At the r2SCAN level, α-LaS2 (P21/c) shows an electron band mass of 0.45 m_e.

At the r2SCAN+rVV10 level, C$_{14}$H$_{14}$B$_{2}$N$_{2}$NiO$_{8}$S$_{4}$ (P$\bar{1}$) shows an electron band mass of 15.00 m_e.

At the r2SCAN level, CuAlCr4S8 (F-43m) shows an electron band mass of 0.76 m_e.

According to r2SCAN, the barium thulium zinc oxide BaTm$_{2}$ZnO$_{5}$ (Pnma) has an electron band mass of 0.87 m_e.

At the r2SCAN+rVV10 level, ErHBrCl (P-3m1) shows an electron band mass of 1.40 m_e.

According to r2SCAN, NpLiClF$_{4}$ (C2/m) has an electron band mass of 19.00 m_e.

At the r2SCAN level, CsZn4As3 (P4/mmm, no. 123) shows an electron band mass of 0.22 m_e.

According to r2SCAN, the silver magnesium tungsten oxide AgMg$_{2}$WO$_{6}$ (P2$_{1}$/c) has an electron band mass of 2.40 m_e.

At the r2SCAN level, SmK$_{3}$Si$_{2}$O$_{7}$ (P6$_{3}$/mcm) shows an electron band mass of 0.59 m_e.

According to r2SCAN, YCuZnP2 (P3m1) has an electron band mass of 0.38 m_e.

According to r2SCAN, NaRhF4 (P2_1/c, no. 14) has an electron band mass of 3.00 m_e.

According to r2SCAN, the calcium yttrium niobium oxide Ca$_{2}$YNbO$_{6}$ (P2$_{1}$/c) has an electron band mass of 1.20 m_e.